formula	space group	functional	result
rhombohedral Mg₂Pd₄InSb	R3̄m, No. 166	DFT (r2SCAN)	number of electrons in occupied 4d states per Pd atom 9.5; band center ε_4d − E_F of occupied Pd states -3.34 eV; number of electrons in occupied 5s states per In atom 1.2; band center ε_5s − E_F of occupied In states -6.56 eV; number of electrons in occupied 5p states per In atom 2.6; band center ε_5p − E_F of occupied In states -3.37 eV
monoclinic Mn₂Cu₅Au₅	C2/m, No. 12	DFT (r2SCAN)	number of electrons in occupied 3d states per Mn atom 5.5; band center ε_3d − E_F of occupied Mn states -3.47 eV; number of electrons in occupied 3d states per Cu atom 9.8; band center ε_3d − E_F of occupied Cu states -2.68 eV; number of electrons in occupied 5d states per Au atom 9.7; band center ε_5d − E_F of occupied Au states -5.09 eV